Br–H bond scission in adsorbed HBr on Mo(110) with a Br precoverage of 3.6 × 10^14 cm⁻² (slab area 1.12 × 10⁻¹⁴ cm² per cell) was studied in harmonic transition-state theory on RPBE//rev-vdW-DF2 (remark: the saddle is mainly another motion than the bond's breaking), where its 300 °C reverse rate constant per site at unit coverages, log10(k/s⁻¹) equals -6.3.
Within r²SCAN+rVV10, a Si atom (in H2ISi; bonded to 2 H and I, and to Si of the surface) of the adsorbed product of the step Si-H* + SiH2I2 → Si-SiH2I* + HI on 2×1-reconstructed Si(100) slab with both atoms of every dimer singly H-terminated (surface coverage 0.85 nm⁻²) (remark: the product may have lower forms) is found to have a silicon–hydrogen bond length of 1.48 angstrom, a silicon–iodine bond length of 2.46 angstrom, a distance from Si to the surface Si atom it is bonded to of 2.34 angstrom and a z − z(top heavy atom of the adsorbate-free surface) of 2.3 angstrom.
a freestanding (112)-oriented tetragonal ZrO2 (P42/nmc) thin film with a thickness of 8 cation layers (2 oxygen per 37 Å² of each face exchanged for 2 fluorine apiece, indices for lattice parameters 3.6, 3.6 and 5.2 Å) was studied in LDA on r²SCAN+rVV10 geometries (remark: not checked against measurements), where its surface energy σ (mean of both faces, relative to the crystal and free HF and H2O at 0 K) equals -0.5 J/m2, its E_rel w.r.t. bulk monoclinic P21/c, HF(g) and H2O(g) at 0 K equals -82.1 meV per cation, its total energy of the corresponding bulk phase relative to the bulk m-phase (P21/c) equals 54.7 meV per cation, its oxygen-to-fluorine substitution energy of the bare film per O replaced by 2 F (reactant HF, byproduct H2O, negative if favorable) equals -2.622 eV and its abs(E_vac(top face) − E_vac(bottom face)) equals 0.00 eV.
An O atom (bonded to 1 N at 1.54 Å and 2 Al at 1.79 to 1.80 Å; bonded to the added N; 4.3 Å into the amorphous Al2O3 from the interface) at an O vacancy with added N (charge +1; 5.2 Å into the amorphous Al2O3 from the interface) in a stack of all-amorphous Al2O3-on-In3GaZn2O8 stack was studied in r²SCAN ΔSCF on HSE06 geometries (remark: atoms' shifts narrowly missed their lab check; one small model of the interface; includes a wider rearrangement of the stack; includes this model's interface dipole), where its O 1s binding energy shift relative to the average inside the defect-free amorphous In3GaZn2O8 equals 2.27 eV.
wurtzite GaN with As on 2.08% of the anion sites (stress-free, Ga48N47As cell, single domain) was studied in DFT-HSE06 (remark: not checked against measurements), where its stiffness coefficient C11 equals 357 GPa, its stiffness coefficient C12 equals 130 GPa, its stiffness coefficient C13 equals 94 GPa, its stiffness coefficient C33 equals 391 GPa and its stiffness coefficient C44 equals 98 GPa.
Within PBEsol ΔSCF on r²SCAN geometries, an O atom (bonded to 2 W at 2.10 to 2.23 Å and 2 Hf at 2.19 to 2.40 Å; 1.6 Å into the orthorhombic Hf0.5Zr0.5O2 from the electrode's outer plane that the polarization points away from) in a stack of W(001)/orthorhombic Hf0.5Zr0.5O2/W(001) stack with 6.0 extra O atoms per nm² (remark: atoms' shifts narrowly missed their lab check; one small model of the interface; the stack has a lower, rebuilt form; the shift's zero is unsure by a few tenths of an eV) is found to have an O 1s BE shift (vs. mean line in orthorhombic Hf0.5Zr0.5O2, 3–5.5 Å from the metal) of -0.40 eV, an initial-state part of the O 1s shift (relative to the mean line 3 to 5.5 Å from the metal in the orthorhombic Hf0.5Zr0.5O2) of 0.25 eV and a final-state (screening) part of the O 1s shift (relative to the mean line 3 to 5.5 Å from the metal in the orthorhombic Hf0.5Zr0.5O2) of -0.65 eV.
Within DFT-HSE06, an Al atom occupying a Hf lattice site in HfZrO4 (Pc, #7) (polar orthorhombic phase, Hf and Zr in alternate (001) planes, charge +1, spin 1, about C1 symmetry, nucleus: O with 1 Al at 1.88 Å and 2 Zr at 2.06 to 2.22 Å, 2.61 Å from the atom with the most spin) (remark: a lower, rearranged state exists; the sign means little, as η is near 1) is found to have a ¹⁷O quadrupolar coupling constant CQ of -2.18 MHz and a η of 0.97.
The reaction O-[C5H15N2Si]* + Hf(NMe2)4 → O-Hf(NMe2)3* + [C5H15N2Si]NMe2 (Hf(NMe2)4 = tetrakis(dimethylamido)hafnium) at a full inhibitor layer of tris(dimethylamino)(methyl)silane (bound by SiMe(NMe2)3 + H* → SiC5H15N2* + C2H7N; 1.4 per nm²), less one molecule per cell, on OH-terminated amorphous SiO2 (4.1 OH nm⁻²) (surface cell area 1.45 nm², p = 10 Pa) was studied in transition-state theory on r²SCAN+rVV10 (remark: not checked against measurements; one patch of a glass that a learned potential made; the slab has a lower form; with estimated vibrations), where its log10 of the net rate per site in s⁻¹ at 150 °C, for this reaction in the absence of competing ones equals -12.8, its log10 of the net rate per site in s⁻¹ at 250 °C, for this reaction in the absence of competing ones equals -11.4 and its log10 of the net rate per site in s⁻¹ at 350 °C, for this reaction in the absence of competing ones equals -10.4.
Within r²SCAN-D4//ωB97X-D3(BJ), the gas-phase dissociative ionization e⁻ + EtCHO → CH3CHCHO + H⁺ + 2 e⁻ (parent molecule: propanal) is found to have a thermodynamic threshold (T = 0 K) of 17.13 eV.
interstitial H in amorphous InGaZnO4 (cooled at 270 K/ps) (168-atom sample no. 8) was studied in HISS + transition-state theory with r²SCAN prefactors (remark: a learned potential made the glass; the activation energy is too high, to judge by measurements; the highest saddle's energy is only estimated), where its log₁₀(D / cm² s⁻¹) at 100 °C for EF = E_CBM, including trapping at q = -1 equals -17.7, its log₁₀(D / cm² s⁻¹) at 200 °C for EF = E_CBM, including trapping at q = -1 equals -14.1, its log₁₀(D / cm² s⁻¹) at 300 °C for EF = E_CBM, including trapping at q = -1 equals -11.8 and its log₁₀(D / cm² s⁻¹) at 400 °C for EF = E_CBM, including trapping at q = -1 equals -10.3.
the gas-phase dissociative electron attachment e⁻ + Se(tBu)Cl → Se(tBu) + Cl⁻ was studied in PBE0-D3(BJ)//ωB97X-D3(BJ) (remark: not checked against measurements), where its thermodynamic threshold (T = 0 K) equals -0.73 eV.
loss of a C atom from CHC* to the Al/Rh-terminated RhAl(110) surface, leaving CH* + C* was studied in harmonic transition-state theory on RPBE//rev-vdW-DF2, where its base-10 logarithm of the forward reaction rate constant in s⁻¹ at 200 °C equals -10.4, its base-10 logarithm of the forward reaction rate constant in s⁻¹ at 300 °C equals -6.4, its base-10 logarithm of the forward reaction rate constant in s⁻¹ at 400 °C equals -3.5 and its 300 °C reverse rate constant per site at unit coverages, log10(k/s⁻¹) equals 8.6.